Computed values

Formula & Symmetry & Case & Functional & Remark & Result \\
\hline
Ti$_{4}$GeN$_{2}$ & Cmcm & Zr substituting for Ti (14-fold site), site fraction 1/24 & BEEF-vdW & doubtful: it includes the strain energy of another functional's geometry & substitution energy 0.3 eV \\
Ca$_{2}$Pd$_{2}$Ag (100) surface & Immm & film 8.9 angstroms in thickness & HSE06 hybrid DFT & - & calculated band gap 0.0 eV \\
ordered Sn$_{0.125}$Ge$_{0.25}$Si$_{0.625}$ & Amm2 & Ga substituting for Sn, site fraction 1/4 & r2SCAN meta-GGA & - & substitution energy -0.2 eV \\
CaPtAl$_{3}$ & Fmm2 & - & r2SCAN meta-GGA & - & lattice constant a 5.976 Å; lattice constant b 5.982 Å; lattice constant c 10.98 Å; density 5.349 g/cm³; mean distance to the nearest neighbour 2.621 Å; mean distance from Ca to its 16 nearest neighbours 3.349 Å \\
Pd2Ge & P31m & Sn substituting for Pd (11-fold site), 1 in 18 & r2SCAN meta-GGA & - & density of states within about 0.4 eV of the Fermi level 0.236 states/eV per atom \\
La$_{5}$YSb$_{6}$ (010) surface & C2/m & film 20.4 angstroms in thickness & DFT (PBEsol) & - & density of states within about 0.2 eV of the Fermi level 0.257 states/eV per atom \\
TiMnSb & Pnma & - & DFT (PBEsol) & - & volume 17 Å³/atom \\
CaFeSbO$_{5}$ & C2/c & Ni substituting for Fe, site fraction 1/4 & DSH & - & calculated widest gap near the Fermi level 5.581 eV; calculated gap between filled and empty levels 5.581 eV; net spin moment of the cell 2 μB; largest spin moment on one atom 4.215 μB \\
Sr6AlInO2 & Fm-3m & - & AM05 & - & density of states within about 0.4 eV of the Fermi level 0.683 states/eV per atom \\
H$_{2}$Al$_{2}$TeSeO$_{10}$ & C2 & - & HSE06 hybrid DFT & doubtful & hole mass (harmonic mean over directions) 3.250 m_e \\
Ag$_{3}$AsSe$_{4}$ (100) surface & Pmn2$_{1}$ & film 8.0 angstroms in thickness & PET-OMat-S (machine-learned potential) & - & surface energy 0.1 J/m2 \\
Ba$_{8}$Ca (110) surface & I4/mmm & film 9.0 angstroms in thickness & r2SCAN+SOC & - & density of states within about 0.2 eV of the Fermi level 1.500 states/eV per atom \\
PtPd$_{3}$Au$_{2}$ (101) surface & P4/mmm & film 13.6 angstroms in thickness & vdW-DF3-opt1 & doubtful: it includes the strain energy of another functional's geometry & surface energy 1.8 J/m2 \\
Ti$_{4}$RuAlN$_{2}$ (11$\bar{2}$0) surface & P$\bar{6}$m2 & film 4.4 angstroms in thickness & PET-OMAD-S (machine-learned potential) & - & surface energy 2.5 J/m2 \\
Fe$_{4}$Co$_{5}$Ni$_{7}$ & P2/m & Cr substituting for Fe (site 4 of 4), site fraction 1/8 & DFT (PBEsol) & doubtful & substitution energy 0.5 eV \\
TaNb2Mo3 & Amm2 & (110) surface, 7.8 Å film & r2SCAN meta-GGA & - & density of states within about 0.2 eV of the Fermi level 0.835 states/eV per atom \\
Ga$_{4}$BAs$_{3}$Sb$_{2}$ & Cm & neutral antisite Sb on the As sublattice (site 1 of 3), 30-site supercell & HSE06 hybrid DFT & - & calculated widest gap near the Fermi level 0.935 eV; calculated gap between filled and empty levels 0.935 eV \\
Na$_{3}$Sr$_{3}$La$_{3}$O$_{2}$F$_{16}$ & P1 & long dopant–dopant distance & vdW-DF-cx & doubtful: it includes the strain energy of another functional's geometry & interaction energy of the pair (negative for attraction) -0.075 eV \\
W5Cr3N8 & P3m1 & C substituting for N (site 1 of 8), 4.17% C & r2SCAN+rVV10 & - & density of states within about 0.4 eV of the Fermi level 0.359 states/eV per atom; spin polarisation near the Fermi level 15.01 %; net spin moment of the cell 17.74 μB; largest spin moment on one atom 1.961 μB \\
K$_{3}$Nb$_{2}$BiO$_{9}$ & P$\bar{3}$m1 & neutral vacancy on the K sublattice (site 2 of 2), vs. pure elements, 30 atoms/cell & r2SCAN meta-GGA & - & formation energy 5.0 eV \\
NdScGe (001) surface & I4/mmm & film 7.9 angstroms in thickness & r2SCAN meta-GGA & - & surface energy 0.7 J/m2 \\
BaAgF6 & C2/m & - & DFT (PBEsol) & without LO-TO splitting & highest zone-center phonon frequency 555 cm-1 \\
Al2In2NPAs2 & Pmm2 & - & r2SCAN meta-GGA & - & volume 21 Å³/atom \\
Ge$_{2}$Si$_{2}$C (010) surface & Cm & film 3.6 angstroms in thickness & DFT (PBEsol) & - & calculated band gap 0.6 eV \\
Ag$_{2}$AlAsS$_{4}$ & P1 & neutral vacancy on the S sublattice (site 2 of 4), vs. pure elements, 32 atoms/cell & HSE06 hybrid DFT & doubtful: it includes the strain energy of another functional's geometry & formation energy 1.6 eV \\
Mg$_{2}$CdSe$_{3}$ & Cc & P substituting for Se (site 2 of 3), site fraction 1/18 & MACE-MPA-0 (machine-learned potential) & - & substitution energy 1.7 eV \\
Ba2Rh3IrSn4 & P-4m2 & - & r2SCAN meta-GGA & - & density of states within about 0.4 eV of the Fermi level 0.589 states/eV per atom \\
Zn3SSe2 & I-4m2 & (100) surface, 7.8 Å film & HISS+SOC & - & calculated band gap 3.4 eV \\
Sc$_{2}$Pd$_{3}$Sn$_{2}$ (11$\bar{2}$0) surface & R3m & film 6.8 angstroms in thickness & HSE06 hybrid DFT & - & density of states within about 0.2 eV of the Fermi level 0.390 states/eV per atom \\
CrAsTe & P213 & (001) surface, 12.5 Å film & DFT (PBEsol) & - & surface energy 0.8 J/m2 \\
Ga$_{12}$Al$_{6}$O$_{2}$N$_{13}$As$_{3}$ & P31m & pair in the middle configuration & r2SCAN+D4 & doubtful: the cells may differ in a second way, such as a distortion that only some of them made, so their differences needn't come from the stated change & interaction energy of the pair (negative for attraction) -1.916 eV \\
barium chromate (100) surface & I4$_{1}$/amd & film 11.7 angstroms in thickness & r2SCAN meta-GGA & - & electron affinity 4.5 eV \\